{"formula": "Li₂RhAl", "sg": "#216", "xc": "r²SCAN", "remark": "doubtful: two programs disagree under PBEsol", "refractive index n (λ = 193 nm)": 1.133, "extinction coefficient k at 193 nm": 1.202}
{"formula": "B2 RuAl", "xc": "r²SCAN", "refractive index n (λ = 193 nm)": 2.293, "extinction coefficient k at 193 nm": 0.858}
{"formula": "Lu₄Te₃O₄", "sg": "#12", "xc": "GGA-PBEsol", "refractive index n (λ = 193 nm)": 2.219, "extinction coefficient k at 193 nm": 1.780}
{"formula": "SrAu₃Ga", "sg": "#129", "xc": "r²SCAN", "remark": "doubtful: two programs disagree under PBEsol", "refractive index n (λ = 193 nm)": 1.228}
{"formula": "MgCdTe2", "sg": "P4/mmm", "xc": "GGA-PBEsol", "remark": "doubtful", "refractive index n (λ = 193 nm)": 1.214}
{"formula": "cubic Mg₂Si", "measured": "refractive index 3.65", "xc": "SCAN", "remark": "doubtful", "refractive index n (λ = 193 nm)": 0.434}
{"formula": "Na₃PS₄", "sg": "#31", "xc": "GGA-PBEsol", "remark": "doubtful: two programs disagree under PBEsol", "refractive index n (λ = 193 nm)": 2.045}
{"formula": "YCu₄Ga₂", "sg": "#139", "xc": "GGA-PBEsol", "refractive index n (λ = 193 nm)": 1.242, "extinction coefficient k at 193 nm": 1.997}
{"formula": "YCuMo₂O₈", "sg": "#2", "xc": "HSE", "refractive index n (λ = 193 nm)": 2.062, "extinction coefficient k at 193 nm": 1.442}
{"formula": "CsKOs₂F₁₂", "sg": "#166", "xc": "r²SCAN", "remark": "doubtful: two programs disagree under PBEsol", "refractive index n (λ = 193 nm)": 1.398}
{"formula": "Lu4Te3SO3", "sg": "C2", "xc": "HSE", "refractive index n (λ = 193 nm)": 2.287, "extinction coefficient k at 193 nm": 1.775}
{"formula": "PtBiAs", "sg": "#198", "xc": "r²SCAN", "refractive index n (λ = 193 nm)": 1.328, "extinction coefficient k at 193 nm": 2.266}
{"formula": "CsOsF6", "sg": "R-3m", "xc": "r²SCAN", "remark": "doubtful: two programs disagree under PBEsol", "refractive index n (λ = 193 nm)": 1.415}
{"formula": "Na3TeF", "sg": "Pm-3m", "case": "S substituting for Te, 1 in 8", "xc": "r²SCAN", "remark": "doubtful", "refractive index n (λ = 193 nm)": 1.909, "extinction coefficient k at 193 nm": 1.640}
{"formula": "MgZrRhGa", "sg": "#216", "xc": "GGA-PBEsol", "refractive index n (λ = 193 nm)": 1.355, "extinction coefficient k at 193 nm": 2.018}
{"formula": "Mg₄HfZr₃Rh₄Ga₄", "sg": "#215", "xc": "GGA-PBEsol", "refractive index n (λ = 193 nm)": 1.324, "extinction coefficient k at 193 nm": 2.044}